Simulation summary

Cd5Zn3S7Te [Cm], neutral Cd vacancy (site 2 of 3), 32-atom cell, from the pure elements by PBEsol (remark: doubtful) -> formation enthalpy 3.11 eV
Pd2SnSe3 [P-3], neutral vacant selenium site, 36-atom cell, μi = μi(pure element) by PET-OMAD-S (machine-learned potential) -> formation enthalpy 1.74 eV
LiBaP [P6_3/mmc], neutral vacant lithium site, 24-atom cell, μi = μi(pure element) by r²SCAN -> formation enthalpy 1.80 eV
KGa3 [F222], neutral vacant potassium site (19-fold site), supercell size: 24 atoms, chemical potential limit: K-rich by PBEsol -> formation enthalpy 0.95 eV
Rb2CdZn2S4 [C2/m], neutral cadmium on the zinc site, 36-atom cell, μi = μi(pure element) by HSE06 (remark: doubtful: it includes the strain energy of another functional's geometry) -> formation enthalpy 0.53 eV
YHfSb [P4/nmm], neutral hydrogen in an interstitial position, 24-atom cell, μi = μi(pure element) by PET-OMAD-S (machine-learned potential) -> formation enthalpy -0.58 eV
CaLaN4 [C2], neutral vacant nitrogen site (site 1 of 2), 24-atom cell, μi = μi(pure element) by HSE06 (remark: doubtful: it includes the strain energy of another functional's geometry) -> formation enthalpy -0.52 eV
BaGa3Al4 [P4/mmm], neutral Ga vacancy (8-fold site), 32-atom cell, from the pure elements by HSE06 (remark: doubtful: it includes the strain energy of another functional's geometry) -> formation enthalpy 0.51 eV
Ti3CuAl8 [Imm2], neutral vacant titanium site (site 2 of 3), 24-atom cell, μi = μi(pure element) by r²SCAN -> formation enthalpy 2.19 eV
Hf6C5 [R-3m], neutral Hf vacancy (site 1 of 3), 33-atom cell, C-rich by r2SCAN+SOC (remark: doubtful: it includes the strain energy of another functional's geometry) -> formation enthalpy 1.23 eV
Y2NiCuC [P4/mmm], neutral vacant copper site, 30-atom cell, μi = μi(pure element) by PET-OMat-S (machine-learned potential) -> formation enthalpy 0.45 eV
Mg2Rh2Si [P4/mbm], neutral carbon in an interstitial position, 40-atom cell, μi = μi(pure element) by MS2 (remark: doubtful: it includes the strain energy of another functional's geometry) -> formation enthalpy 1.67 eV